DFT results

Q: What does B2GP-PLYP-D3(BJ)//ωB97X-D3(BJ) give for gaseous CoCp2 (name: bis(cyclopentadienyl)cobalt) (remark: this method's mean absolute error is over its lab check's limit; the double hybrid and the other functionals disagree; a ground state's spin is unsure)?
A: The adiabatic ionization energy is 4.36 eV.

Task: estimate the CCSD(T)//ωB97X-D3(BJ) result for gaseous Ru(OH)2 (name: dihydroxoruthenium) (remark: not checked against measurements; a ground state's spin is unsure).
Answer: adiabatic ionization energy 8.74 eV